{"formula": "TaSiN₂", "sg": "P3m1", "xc": "r2SCAN+D3(BJ)-ATM", "density of states within about 0.2 eV of the Fermi level [states/eV per atom]": 0.664, "mean Fermi velocity [10⁵ m/s]": 2.110, "Drude plasma energy (mean over directions) [eV]": 3.138, "Drude plasma energy (in the basal plane) [eV]": 3.722, "Drude plasma energy (along c) [eV]": 1.352, "resistivity times mean free path, ρλ (mean over directions) [10⁻¹⁶ Ω m²]": 12.14}
{"formula": "CsCl-type InPd", "xc": "DFT (r2SCAN)", "density of states within about 0.2 eV of the Fermi level [states/eV per atom]": 0.314, "mean Fermi velocity [10⁵ m/s]": 11.54, "Drude plasma energy (mean over directions) [eV]": 7.994, "resistivity times mean free path, ρλ (mean over directions) [10⁻¹⁶ Ω m²]": 9.101}
{"formula": "NbWGe₄", "sg": "P4/mmm", "case": "on the lattice of VWGe4", "xc": "DFT (PBE)", "density of states within about 0.2 eV of the Fermi level [states/eV per atom]": 0.294}
{"formula": "ScS", "sg": "Fm3̄m", "case": "on the lattice of ScSe", "xc": "PBE+SOC", "density of states within about 0.2 eV of the Fermi level [states/eV per atom]": 0.687, "mean Fermi velocity [10⁵ m/s]": 5.872}
{"formula": "YAuSn", "sg": "P6₃mc", "xc": "DFT (PBEsol)", "density of states within about 0.2 eV of the Fermi level [states/eV per atom]": 0.147, "Drude plasma energy (mean over directions) [eV]": 1.755, "Drude plasma energy (in the basal plane) [eV]": 1.990, "Drude plasma energy (along c) [eV]": 1.151, "resistivity times mean free path, ρλ (mean over directions) [10⁻¹⁶ Ω m²]": 84.07, "resistivity times mean free path, ρλ (in the basal plane) [10⁻¹⁶ Ω m²]": 69.96}
{"formula": "ZrWTi₂Ge₄", "sg": "I4̄m2", "xc": "DFT (PBE)", "density of states within about 0.2 eV of the Fermi level [states/eV per atom]": 0.566}
{"formula": "Nb₄CN₃", "sg": "P4/mmm", "xc": "WC", "density of states within about 0.2 eV of the Fermi level [states/eV per atom]": 0.447}
{"formula": "Ag₃Sn", "sg": "Pm3̄m", "xc": "DFT (r2SCAN)", "remark": "doubtful", "density of states within about 0.2 eV of the Fermi level [states/eV per atom]": 0.280}